{"compound": "O vacancy near the interface of SiO2 on both polar faces of 4H-SiC", "system": "3.1 Å into the amorphous SiO2 from interface 1, the Si face, (0001), of 4H-SiC against SiO2, total charge 0, reaction: Si-Si + NH3 → Si-NH2 + H-Si", "method": "r²SCAN", "remark": "one path at one site in one model; the bonds that change differ from those named; an end point may not be fully relaxed; not checked against measurements", "energy of the transition state relative to the neutral site alone and NH3 in the gas [eV]": 1.77}